Calculated properties

Compound & Space group & System & Functional & Remark & Highest zone-center phonon [cm-1] \\
\hline
CaAgPO$_{4}$ & I$\bar{4}$ & - & r²SCAN+D3(BJ) & without LO-TO splitting & 1015 \\
MgCaRh2Ge2 & P4mm & - & PBEsol & without LO-TO splitting & 257 \\
Ag$_{4}$Cd & Immm & lattice fixed to that of Ag$_{4}$Zn & PBEsol & without LO-TO splitting & 187 \\
TiTa$_{3}$Si$_{2}$ & Fmm2 & (001) plane strained biaxially by +1% & r2SCAN & without LO-TO splitting & 423 \\
VRh & Cmmm & uniaxial [001] strain of +1.6%, laterally clamped & SevenNet-l3i5 (machine-learned potential) & without LO-TO splitting & 242 \\
PdGe & P2$_{1}$3 & at 15 GPa & optB88-vdW & without LO-TO splitting & 210 \\
Ga3AlAs2Sb2 & R3m & -1% uniaxial strain along [1-100] & r2SCAN & without LO-TO splitting & 364 \\
ordered Mg$_{0.4}$Hg$_{0.6}$Se$_{0.2}$Te$_{0.8}$ & R3m & - & r2SCAN & without LO-TO splitting & 265 \\
Sr$_{3}$In$_{2}$O$_{5}$Se & P4/mmm & lattice fixed to that of Ba$_{3}$In$_{2}$O$_{5}$Se & PBEsol & without LO-TO splitting & 637 \\
LiZn2ScSe4 & I-42m & at 1 GPa & PBEsol0 & without LO-TO splitting & 379 \\
CsNaCdTe$_{2}$ & I$\bar{4}$m2 & - & PET-OMat-S (machine-learned potential) & without LO-TO splitting & 195 \\
GaAlS3 & R32 & - & PET-OMAD-S (machine-learned potential) & without LO-TO splitting & 389 \\
ordered In$_{0.5}$Ga$_{0.5}$As$_{0.25}$Sb$_{0.25}$P$_{0.5}$ & Pm & at 0.5 GPa & PBEsol & without LO-TO splitting & 357 \\
Cu$_{2}$HgGeS$_{2}$Se$_{2}$ & Fmm2 & - & PET-OMAD-S (machine-learned potential) & without LO-TO splitting & 327 \\
NaLaVO$_{4}$ & P4/nmm & - & r2SCAN & not the ground state; without LO-TO splitting & 960 \\
Pb$_{4}$SnS$_{3}$Se$_{2}$ & Imm2 & (100) biaxial strain, ε$_{∥}$ = -3%, ε$_{⊥}$ = 0 & PBEsol & without LO-TO splitting & 229 \\